Computed values

AM05 run on NaScAg2Cl6 (R3) finished: formation enthalpy = -1.5 eV/atom